Within r2SCAN+rVV10, a single S adatom on Hf(0001) (remark: not checked against measurements; the slab's magnetism may be an artefact) is found to have an E_ads (vs. isolated atom, negative = bound) of -7.001 eV.

a 3-atom In nanocluster on the (101) face of α-cristobalite SiO₂ carrying 2.4 Me3SiO groups/nm² and 2.4 OH groups/nm² (lowest form found, unreacted with the surface) was studied in PBEsol (remark: the same calculation in r2SCAN+rVV10 missed its lab check; may include a change of the surface itself; an atom lies within the surface), where its energy released per atom on forming the adsorbed cluster from free gas-phase atoms (positive if exothermic) equals 1.18 eV.

Within HSE06//r2SCAN+rVV10, the reaction O(surface) + 2 HCl(g) → 2 Cl(surface) + H2O(g) on initially clean (100) surface of MgO after 5.7 O per nm² have each been replaced by 2 Cl (1.41 nm² cell) (remark: not checked against measurements; a rebuilt layer, which a real surface needn't reach) is found to have a mean reaction energy between 2.8 nm⁻² and this coverage of -0.87 eV.

A V_Si-Fᵢ pair in 4H-SiC (on the quasi-cubic site of Si, net spin 1 μB at charge -2 and 0 μB at charge -3) was studied in HSE06 (remark: such values missed their lab check), where its FWHM at 0 K of the luminescence from hole capture by a centre of charge -3 equals 0.34 eV.